With r2SCAN meta-GGA, we obtain for triclinic sodium silver fluoride NaAg4F7 [P1] a shortest Ag–F bond length of 2.10 angstrom and a shortest Na–F bond length of 2.21 angstrom.
Calculations on monoclinic potassium chromium oxide KCr2O4 [P2/m] with HSE06 hybrid DFT yield a calculated Eg^dir of 0.66 eV.